Simulation summary

KUO2S (P4mm) | r²SCAN | E_f -2.69 eV atom⁻¹
Fr2RbCmCl6 (Fm-3m) | r2SCAN+rVV10 | E_f -2.43 eV atom⁻¹
RbNiPaTe4 (P2_1/m) | r2SCAN+rVV10 | E_f -0.81 eV atom⁻¹
Ag3In2Ga2 (C2/m) | r²SCAN | E_f 0.02 eV atom⁻¹